Computed values

Formula  Space group  Case  lab value  Theory  Result
AsFeMn$_2$(110) surface  No. 216  4.0 Å thin film  -  DFT-PBEsol  average nearest-neighbour interatomic distance 2.474 Å; geometric slab thickness excluding atomic radii 2.988 Å; closest atom–atom distance 2.440 Å
In2SSeTe  Cm  2D sheet, 3 layers  -  r2SCAN+D3(BJ)  mean density of states in a window of roughly ±0.2 eV centred on E$_F$ 0.111 states/eV per atom
orthorhombic cadmium diphosphide  -  Au$_{Cd}$, x_Au = 25%  undoped CdP2 (phase not stated): band gap 2.02 eV  DFT-PBEsol  calculated largest spacing between adjacent energy levels near the Fermi level 1.047 eV; calculated HOMO-LUMO energy gap ΔE$_{HL}$ 0.000 eV
scheelite SrWO4  I41/a  (101) surface, 14.8 Å film  -  DFT-PBEsol  γ$_{surf}$ 0.60 J/m^2